As measured, ScP (Fm-3m) has a density of 3.28 g/cm³ (X-ray) and a = 5.313 Å (NaCl type, powder). Within DFT (PBEsol), NaCl-type ScP is found to have a mass per unit volume of 3.478 g cm⁻³, an average distance from each atom to its closest neighbor of 2.627 Å, a lattice constant a of 5.253 Å and an avg. NN distance at the Sc site (6 neighbors) of 2.627 Å.
Cu₂TaTi (P6̄m2) was studied in DFT (PBEsol), where its lowest optical phonon frequency at Γ (imaginary shown as negative) equals 67.04 1/cm.